DFT results

Crystal  Symmetry  Case  Theory  Remark  Result
Ca₂Ni₂Ge  -  (100) surface slab, ~9 Å thick, indexed on the ordered crystal's axes, outermost Ca replaced by Li  HSE03  -  calculated band gap 0.00 eV
SrMgInAl2  Imm2  -  mBEEF  -  density of states within about 0.4 eV of the Fermi level 0.247 states/eV per atom
RbMnO₆I  P312  neutral missing oxygen atom (v_O), 27-atom supercell, referenced to the pure elements  DFT (r2SCAN)  -  formation energy 2.23 eV
TiTaSb  I4/mmm  -  DFT (r2SCAN)  -  lattice constant a 4.034 Å; lattice constant c 14.33 Å; density 9.982 g/cm³; mean distance to the nearest neighbour 2.813 Å; shortest distance between two atoms 2.793 Å
VMoPd  P4/nmm  -  hybrid DFT (HSE06)  -  density of states within about 0.4 eV of the Fermi level 0.651 states/eV per atom
Mn₂Ni₅Si  Pbam  cobalt incorporated on the manganese sublattice (Co_Mn), sublattice concentration 1/8  DFT (r2SCAN)  -  lattice constant a 4.960 Å; lattice constant b 9.817 Å; lattice constant c 3.693 Å; mean distance from the doped site to its 12 nearest neighbours 2.506 Å; change in volume per atom -0.524 %
Ta₂W  P-3m1  (0001) facet, 8.5 Å slab  HISS  -  calculated band gap 0.00 eV
Sr₂Ga₃  Cmcm  (001) facet, 6.5 Å slab  DFT (r2SCAN)  -  work function 2.89 eV
Ga₂PSb  Cm  (010) facet, 6.1 Å slab  PBEsol+D3(BJ)  -  calculated band gap 0.25 eV
SnGe₅Si₈  Cm  neutral missing silicon atom (v_Si) (site 7 of 8), supercell of 28 atoms  DFT (r2SCAN)  -  mean outward shift of the defect site's first shell of neighbours -0.569 Å; largest shift of a host atom 2.296 Å
HfAgZn  -  (10-10) surface slab, ~13 Å thick, indexed on the ordered crystal's axes, outermost Ag replaced by Au  DFT (r2SCAN)  -  work function 4.19 eV
Cr₁₂AlGaGe₂  Fm-3  -  DFT (r2SCAN)  doubtful: the reference from which the result counts may be unsound  formation energy 0.10 eV per atom